DFT results

Pb₂Sn₂SeSTe₂ in Pm, monoclinic by r²SCAN+rVV10+SOC => PbSnSTe–PbSnSeTe mixing energy (P21/m endmembers as reference) 1.288 meV atom⁻¹